Computed values

formula & space group & system & theory & remark & result \\
\hline
cubic ordered Ba$_{0.5}$Ca$_{0.5}$Zn$_{0.5}$Cd$_{0.5}$ & No. 216 & - & PET-OMat-S (machine-learned potential) & - & bulk modulus 23 GPa \\
hexagonal CeHCl$_2$ & No. 194 & - & HSE06+D3(BJ) & - & largest spin moment on one atom 0.915 μB \\
monoclinic ordered Na$_{1.5}$Li$_{0.5}$SrO$_2$ & No. 8 & (100) plane strained biaxially by +1% & PBEsol & without LO-TO splitting & highest zone-center phonon frequency 458 cm⁻¹ \\
hexagonal Cu$_2$Si & No. 189 & - & AM05 & - & formation energy -0.08 eV per atom \\
monoclinic TiGe$_3$O$_8$ & No. 12 & at the lattice parameters of SnGe$_3$O$_8$ & HSE06 & - & calculated smallest direct gap 3.605 eV \\
Au2In2SnSb & R3m & - & PET-OMat-S (machine-learned potential) & - & volume 25.9 Å³ per atom \\
monoclinic ZrAuPO$_5$ & No. 15 & - & r2SCAN+D3(BJ) & doubtful & hole mass (harmonic mean over directions) 3.067 m_e \\
rhombohedral AuSiAs & No. 160 & uniaxial strain ∥ [11-20]: -1.5% & r²SCAN & - & volume 22.4 Å³ per atom \\